First-principles data

* AgAlGeS$_{4}$ (space group I$\bar{4}$): GGA-PBEsol (remark: doubtful: it relaxed to a cell whose proportions differ from the given one's by over 8%) strong optical absorption onset E$_{onset}$ at 10 μm⁻¹ 2.560 eV, R(589 nm) 24.58 %, index of refraction at 589 nm 2.966, extinction coefficient at 589 nm 0.001, index of refraction at 193 nm 2.297, extinction coefficient at 193 nm 1.742
* 4H-zinc monosulfide (space group P6$_{3}$mc), +1% biaxial strain parallel to (11$\bar{2}$0): GGA-PBEsol strong optical absorption onset E$_{onset}$ at 10 μm⁻¹ 3.589 eV, R(589 nm) 22.71 %, index of refraction at 589 nm 2.820, extinction coefficient at 589 nm 0.059, index of refraction at 193 nm 2.255, extinction coefficient at 193 nm 2.116; vs experimental value: unstrained ZnS (sphalerite, F-43m): refractive index 2.35 (at 589 nm)
* ordered In$_{0.6}$Al$_{0.4}$Sb (space group R3m): HSE strong optical absorption onset E$_{onset}$ at 10 μm⁻¹ 1.995 eV, R(589 nm) 40.87 %, index of refraction at 589 nm 4.426, extinction coefficient at 589 nm 0.706, index of refraction at 193 nm 0.886, extinction coefficient at 193 nm 2.309
* HfSn$_{4}$S$_{4}$Se$_{6}$ (space group P3m1), +2% biaxial strain parallel to (0001): evGW@r2SCAN strong optical absorption onset E$_{onset}$ at 10 μm⁻¹ 2.552 eV, R(589 nm) 28.91 %, index of refraction at 589 nm 3.324, extinction coefficient at 589 nm 0.087, index of refraction at 193 nm 2.560, extinction coefficient at 193 nm 2.204